Computed values

Formula & Symmetry & System & Functional & Result & experiment \\
\hline
orthorhombic Te & P212121 & (0 1 0) facet, thickness t = 17.0 Å & hybrid DFT (HSE06) & electron affinity 4.2 eV & Te (P3121): electron affinity 4.6 eV \\
tetragonal KBH4 & - & (0 0 1) facet, thickness t = 9.8 Å & DFT (PBEsol) & E_surf 0.1 J m-2 & - \\